Calculated properties

| Crystal | Symmetry | Functional | E_form [eV atom⁻¹] |
|---|---|---|---|
| K4Li2WNiAs4 | I222 | r2SCAN+rVV10 | -0.5 |
| Cu3O4 | P4/m | r2SCAN+U | -0.6 |
| Hf5Te4 | I4/m | r²SCAN | -0.7 |
| Ga2Nb4O13 | C2/m | r²SCAN | -2.7 |